r²SCAN gives a Zn atom (bonded to 3 O; to 4 O without the defect; 2.55 Å from the defect) at interstitial H (charge -1; as a hydroxyl; nearest metals Ga at 2.3 Å, Zn at 2.6 Å, In at 2.8 Å, In at 2.8 Å and Zn at 2.9 Å) in a-InGaZnO$_4$ at a low density of 5.53 g/cm³ (remark: such values missed their lab check; a learned potential made the glass; it may ionize in a larger cell; metals trap two of the electrons, and in HSE06 such forms are almost never as stable as charge +1; includes a lasting rearrangement of the glass; the sign means little, as η is near 1) a ⁶⁷Zn quadrupole coupling constant (C_Q) of 44.3 MHz and an asymmetry η$_Q$ of the quadrupole coupling tensor of 0.97.